C interstitial at SiO2/4H-SiC interfaces on the two polar faces, 1.0 Å into the amorphous SiO2 from interface 1, the Si face, (0001), of 4H-SiC against SiO2, bonded to 1 H + 1 O + 1 Si at charge +2, bonded to 1 O + 3 Si at charge -2 by HSE06 hybrid DFT (remark: one site in one model; one charge is only metastable; the defect moves or rebonds away from this site; this method missed its lab check; includes rebonding) => vertical (+1 → 0) level relative to the valence band maximum of 4H-SiC 2.03 eV, E_relax after vertical transition (+1 → 0) 2.15 eV, offset ΔQ of the potential energy minima in the configuration coordinate diagram, +1/0 3.8 amu^½ Å